Computed values

Compound; Symmetry; Theory; Result
monoclinic C17H19ClN2O3; C2, #5; r²SCAN+rVV10; B0 17 GPa
triclinic Ag5F12Pd2; P-1, #2; r²SCAN; "n(Ag 4d) per atom summed over filled states 9.8; normalized first moment of the occupied Ag 4d projected density of states about the VBM -1.35 eV; n(Pd 4d) per atom summed over filled states 8.0; normalized first moment of the occupied Pd 4d projected density of states about the VBM -3.51 eV; n(F 2p) per atom summed over filled states 5.6; normalized first moment of the occupied F 2p projected density of states about the VBM -4.30 eV"